Calculated properties

compound, space group, case, method, remark, result
CH₃CHCH₃ on Ni/Si-terminated NiSi(111), -, -, rev-vdW-DF2, -, smallest bond length between C of the adsorbate and Si of the surface 1.93 Å; internal C-C bond length of the adsorbate 1.53 Å
amorphous-phase In₂O₃, -, "O atom (bonded to 3 In; 3.03 Å from the defect) at an O vacancy holding one H (charge +1; as H on metal; the missing O was bonded to 3 In; nearest metals In at 2.3 Å, In at 2.7 Å, In at 2.8 Å, In at 2.8 Å and In at 3.6 Å)", LAK on r2SCAN geometries, such values missed their lab check; a learned potential made the glass, ¹⁷O NMR quadrupolar coupling parameter C_Q 4.88 MHz
the aqueous oxidation of the Si-Si bond of SiH(GeH3)2-SiH3 (a cluster model of SiGe) by HO2⁻, -, "3 further explicit waters, etchant at 1 mol/L, multistep oxidation", ωB97M-V/SMD//B3LYP-D4, this method missed its lab check, "electronic energy of the entrance-channel complex relative to the separated-reactant asymptote -32.9 kJ mol⁻¹; electronic energy change from the separated reactants to the first transition state (forming the Si-O bond) -26.3 kJ mol⁻¹; electronic energy of the intermediate relative to the separated reactants (with the bond whole) -44.2 kJ/mol; electronic energy of the second transition state relative to the separated reactants (Si-O forms, Si-Si breaks and O-O breaks) -6.7 kJ/mol; electronic energy of the post-reaction complex with respect to the separated reactants -543.8 kJ mol⁻¹"
the gas-phase ion-pair formation e⁻ + SiMe3(iPr) → SiMe2(iPr)⁺ + CH3⁻ + e⁻, -, -, CCSD(T)//ωB97X-D3(BJ), not checked against measurements, minimum energy thermochemically required for the reaction at 0 K 10.04 eV
diamond cubic silicon, Fd3̄m, "Cᵢ–Sn(Si), charge +1, Cs symmetry, local vibrational mode: the 2nd highest of 2", r2SCAN meta-GGA, -, harm. freq. 794 1/cm; harmonic frequency calculated in the 64-atom host supercell with one k-point 812 1/cm; harmonic wavenumber ν̃ with the defect's carbon-12 atom replaced by carbon-13 772 1/cm; harmonic frequency with one ²⁸Si atom 1.78 Å from the defect's C replaced by ³⁰Si 789 1/cm
amorphous InGaZnO_x (In/Ga/Zn molar ratio 1/1/2), -, metal with a share of the trapped electrons at interstitial H (charge -1; with two electrons trapped on metals), r2SCAN meta-GGA, "such values missed their lab check, which had only other elements; a learned potential made the glass; some sites may ionize in a larger cell; some sites aren't minima in HSE06; most sites include a lasting rearrangement of the glass; most sites are probably less stable than at charge +1", average magnitude of C_Q = e²qQ/h for ¹¹⁵In over the 3 sites with In–O coordination number 5 176 MHz
pristine (100) surface of TiN, -, "inhibitor layer of (diethylamino)trimethylsilane (bound by SiMe3(NEt2) → SiC7H18N* + ½ H2), supercell area of 1.78 nm²", optB88-vdW//r2SCAN+rVV10, r2SCAN+rVV10 missed its lab check on layers' densities and losses; this layer may not form, reaction energy per added molecule from 0 to 0.6 per nm² -0.64 eV; reaction energy per added molecule from 0.6 to 1.1 per nm² -0.65 eV; reaction energy per added molecule from 1.1 to 1.7 per nm² -0.90 eV; reaction energy per added molecule from 1.7 to 2.2 per nm² -0.23 eV
zinc-blende gallium antimonide, F4̄3m, Ru(Ga), DD-RSH-CAM, "an unsure finite-size correction; spin-orbit coupling matters here, and is left out; less sure for a partly filled d or f shell; a charge may not be stable; not converged with the cell's size", (0/-) acceptor level above the valence band 0.78 eV; (0/-) acceptor level below the conduction band 0.24 eV; (-/2-) double acceptor level above the valence band 0.90 eV; (-/2-) double acceptor level below the conduction band 0.11 eV
single Se atom interacting with a free-standing graphene sheet with one C vacancy, -, -, transition-state theory on HSE06-D3(BJ) on r2SCAN+rVV10 geometries, "not checked against measurements; only between two bound sites, not for getting free; rough, by a factor of ten or more; no tunnelling", "base-10 logarithm of the through-sheet barrier-crossing rate in s⁻¹ (from the landing position, 25 °C) -55.3; base-10 logarithm of the through-sheet barrier-crossing rate in s⁻¹ (from the landing position, 400 °C) -17.5"
clean Mo(110) surface versus an a-TiO₂ surface with 4.1 OH groups per nm², -, "initial uptake of MoO2Cl2 after the inhibitor (dimethylamino)trimethylsilane (100 Pa; a full layer wherever it stays), at 10 Pa precursor", transition-state theory on optB88-vdW//r2SCAN+rVV10 (no better than guessing on published processes), "r2SCAN+rVV10 missed its lab check on sticking probabilities; first steps on ideal surfaces, not a film's selectivity; one patch of a glass that a learned potential made; this approach missed its lab check on selectivity; uptake on Mo(110) may be too high; uptake on TiO2 may be too low", log10 of the ratio of the uptake rate on Mo(110) to that on TiO₂ at 250 °C 12.9
substitutional Ir on the W site in amorphous Ru₄₆W₂₈N₂₆, -, averaged over sites, r2SCAN meta-GGA, not checked against measurements; a learned potential made the glass; only 2 sites gave a value, E_sub (vs. bulk Ir and bulk W) 1.15 eV
aqueous protolytic equilibrium [Ga(H₃SiO₄)(H₂O)₅]²⁺ ⇄ [Ga(H₃SiO₄)(OH)(H₂O)₄]⁺ + H⁺, -, "ligand, in any protonation state: silicate", DLPNO-CCSD(T)/CBS//B3LYP-D4 plus ωB97M-V/SMD solvation with no outer waters and a literature proton hydration energy, the same calculation in ωB97M-V/SMD missed its lab check; the method's mean absolute error on like measurements is 4.4 log units, acidity constant pK_a at 25 °C -1.3
P21/c monoclinic phase of HfO₂ with Ba dopants at 6.25% of cation sites and charge-neutralizing O vacancies at 3.12% of sites, -, "epitaxially strained to the (001) plane of the polar phase at +2% biaxial strain, in its own lowest-energy orientation, single Hf₃₀Ba₂O₆₂ SQS", r2SCAN+rVV10, the monoclinic phase is strongly distorted, mean Born charge of barium 2.85 e; mean Born charge of hafnium 5.10 e; mean Born charge of oxygen -2.56 e
the gas-phase dissociative ionization e⁻ + MoOCl(OtBu) → MoCl(OtBu)⁺ + O + 2 e⁻, -, -, PBE0-D3(BJ)//ωB97X-D3(BJ), not checked against measurements, minimum energy thermochemically required for the reaction at 0 K 13.63 eV
alpha-quartz silica, P3₂21, "V(Si)–S(O), charge +2, atom: O with 1 S at 1.57 Å and 1 Si at 1.71 Å, 1.5 Å from the defect", HSE06 ΔSCF on r2SCAN geometries, such values missed their lab check; an unsure alignment, ΔE_B(O 1s) relative to the perfect crystal 2.94 eV
cobalt aluminide, Pm3̄m, "free-standing (110) nanofilm (thickness 0.8 nm), 4 layers of atoms, upper face decorated with ordered oxygen adatoms (8.9 nm⁻²), J ∥ [001], T = 300 K", r2SCAN on rescaled PBEsol geometries, not checked against measurements, "width-normalized ballistic conductance 10.3 G₀/nm; ballistic conductance per unit cross-sectional area 0.996 ×10¹⁵ S/m²; bulk-normalized ballistic conductance per area 2.39; relative conductivity σ/σ_bulk (constant-τ approximation, same τ for both) 1.73; ballistic conductance relative to the clean film along the same crystal direction 1.13"
single Sn atom on freestanding graphene containing a 21.8° tilt grain boundary composed of 5-7 rings, -, -, RPBE on r2SCAN+rVV10 geometries, the same calculation in r2SCAN+rVV10 missed its lab check, "binding strength at the deepest site, measured from the isolated atom (positive if bound) 0.42 eV; transition-state energy for penetration relative to the free atom 6.91 eV; energy of the most strongly bound site measured from the adatom state on the pristine sheet -0.45 eV; ΔE_TS for passing through the sheet (ref. adatom on pristine sheet) 6.88 eV"
fluorite ceria, -, "N(O), under the most favourable growth conditions for the dopant, Δμ_N = -1.03 eV and Δμ_O = -3.28 eV relative to the elemental phases", r2SCAN with HSE06 band edges, an unsure finite-size correction; not checked against measurements, charge-state +5 formation energy (E_F at the VB maximum) -4.81 eV
gas-phase reaction Al(N(CH3)2)2(dmap) → Al(N(CH3)2)2 + dmap, -, dmap: 1-dimethylamino-2-propoxide, RPBE//PBE0-D3(BJ), not checked against measurements, reaction enthalpy Δ_rH at T = 298 K 417.7 kJ mol⁻¹
reaction Al(CH2CHCH2)(N(CH3)2)* → Al(N(CH3)2)* + CH2CHCH2* on Al/Ir-terminated IrAl(110), -, -, r2SCAN+rVV10//rev-vdW-DF2, the same calculation in rev-vdW-DF2 missed its lab check, activation energy from the adsorbed reactant 0.40 eV
a shorted capacitor of polar (Pca21) Hf0.5Zr0.5O2 (001) on W(110) and under Mo(110), -, "8 cation planes thick, ordered alloy, bcc W and bcc Mo strained to fit the film, abrupt single-domain model, polarization counted from cubic fluorite", PBEsol on r2SCAN+rVV10 geometries, "not checked against measurements; sensitive to the k-mesh; such voltages were far off in lab checks, mostly with the wrong sign", "built-in voltage V_bi (top minus bottom electron barrier, D = 0) -0.12 V"
gas-phase reaction TaCl4(OSiMe3) → TaCl4 + OSiMe3, -, -, a collision-limit estimate on ωB97M(2)//PBE0-D3(BJ), not checked against measurements, "maximum possible log10 k∞ at 200 °C, k∞ in s⁻¹ -33.0; maximum possible log10 k∞ at 300 °C, k∞ in s⁻¹ -23.8; maximum possible log10 k∞ at 400 °C, k∞ in s⁻¹ -17.3"
"K adatom on free-standing 1L 1H-WS₂ with a V_W + 3V_S defect complex of adjacent sites, cut from the upper face", -, "adsorbed state reached from the upper face, periodic substrate layer of 77 atoms", HSE06+rVV10 on r2SCAN+rVV10 geometries, -, "E_HOMO vs. vacuum level on the side with the atom -4.81 eV; absolute LUMO level on the vacuum scale, atom side -4.07 eV"
aqueous [Mn(C3H4N2)(H2O)5]²⁺, -, "octahedral, sextet, ligand bound by 1 ring N, protonated at ring N; ligand, in any protonation state: imidazole", B3LYP-D4/C-PCM with 12 explicit outer waters, -, average Mn–N(ring) bond length 2.195 Å; mean bond length ⟨Mn–O_w⟩ 2.244 Å; count of donated hydrogen bonds to outer-sphere water 9; number of solute–outer water hydrogen bonds with the solute as acceptor 3
vacant O site near the junction of SiO₂ with the (001) surface of Si, -, "5.9 Å into the amorphous SiO2 from interface 1, total charge 0, reaction: Si-Si + HF → Si-F + H-Si", r2SCAN meta-GGA, one path at one site in one model; only H's modes are counted; not checked against measurements, "ZPE correction to the forward barrier (H) -0.131 eV; zero-point energy correction to the forward activation energy, with deuterium -0.092 eV; zero-point contribution to the barrier of the back reaction with hydrogen -0.097 eV; ZPE correction to the reverse activation energy (D) -0.069 eV; reaction ZPE change, products minus reactants, with ¹H -0.033 eV; zero-point vibrational energy (ZPVE) correction to the energy of reaction, deuterium case -0.024 eV"
five-coordinate site of α-AlF₃(011̄2), -, "ligand transfer F* + HCOOH → HCOO* + HF, which hands HCOO to a top Al atom (originally bonded to 5 F), cell area 1.92 nm²", r2SCAN+rVV10, -, equilibrium length of the newly formed O-Al bond in the optimized product structure 1.86 Å
wurtzite zinc oxide, -, "Na(Zn)–Mg(Zn), charge -1, atom: Na with 4 O at 2.18 to 2.19 Å, part of the defect", HSE06 ΔSCF on r2SCAN geometries, "such values missed their lab check, which had only other elements", Na 1s XPS chemical shift vs. Na on the Zn site (q = -1) 0.01 eV
amorphous In-Ga-Zn oxide (In:Ga:Zn = 1:2:1), -, "O atom (bonded to 2 In and 1 Ga; 3.16 Å from the defect) at an O vacancy (charge 0; the missing O was bonded to 2 Ga and 1 Zn; nearest metals Zn at 1.6 Å, Ga at 1.6 Å, Ga at 1.6 Å, Ga at 3.1 Å and Ga at 3.3 Å)", LAK on r2SCAN geometries, "such values missed their lab check; a learned potential made the glass; the sign means little, as η is near 1", ¹⁷O NMR quadrupolar coupling parameter C_Q 3.85 MHz
bare Mo(110) slab, -, "reaction EtSH → SEt* + H* (by S-H scission; EtSH = ethanethiol), supercell area of 1.12 nm²", RPBE//r2SCAN+rVV10, not checked against measurements, "ΔE, separated reactants → adsorbed products -2.41 eV"
amorphous Al2SiO5, -, "reaction Si-O + HF → Si-F + H-O of one molecule with one Si-O bond, at one 1.72 Å bond picked for a low transition state, with the attacked Si bonded to 5 O, and the leaving O to 1 Si and 2 Al at angles of 98° and 132° to the bond, in the product", r2SCAN+rVV10, a learned potential made the glass; the molecule splits at another bond first, net Bader charge of the silicon atom under attack 3.25 e; AIM charge on the departing oxygen atom -1.52 e; Bader effective charge of the F atom originating from the molecule -0.86 e; partial charge (Bader) on the transferred H 0.66 e
"amorphous Si₃N₄, surface groups: 4.3 NH₂/nm² + 4.3 NH/nm²", -, "(cyclopentadienyl)tris(dimethylamido)hafnium adsorbed on a full inhibitor layer of hexafluoroacetylacetone (enol) (bound by Hhfac + NH2* → C5HO2F6* + NH3; 1.7 per nm²), surface cell area 1.16 nm², p = 10 Pa", transition-state theory on rev-vdW-DF2//r2SCAN+rVV10, not checked against measurements; one patch of a glass that a learned potential made; the slab has a lower form; with estimated vibrations, "log₁₀ of the equilibrium fractional surface coverage of the undissociated molecule at 250 °C, reactions excluded -10.5"
Si₂Cl₆ adsorbate on the clean (110) face of rutile-structured SnO₂, -, "intact molecule, surface coverage 0.78 nm^-2", rev-vdW-DF2//r2SCAN+rVV10, "not checked against measurements; depends on the slab's thickness; at best metastable, as a reacted form is lower in r2SCAN+rVV10", E_ads (negative for stable adsorption) -0.80 eV